Computed values

| Formula | Symmetry | Theory | Average volume per atom [Å³/atom] |
|---|---|---|---|
| LiMg₂Ag₃ | P3̄m1 | r2SCAN meta-GGA | 17.3 |
| Na4Br3Cl | Pm-3m | PBEsol+D3(BJ) | 23.8 |
| Sc₃Al₂N₅ | Immm | MACE-MPA-0+D3(BJ) (machine-learned potential) | 10.1 |
| PtNi₂Si₆ | P3̄m1 | DFT (PBE) | 14.5 |
| Ga2Al2NSb3 | P-4m2 | DFT (PBEsol) | 23.7 |
| MgZnO₂ | Cm | MACE-MPA-0+D3(BJ) (machine-learned potential) | 12.0 |
| CoPtNi | Imm2 | EAM (force field) | 12.0 |
| In₂Ga₄AlAuSb₈ | Cm | DFT (PBE) | 31.6 |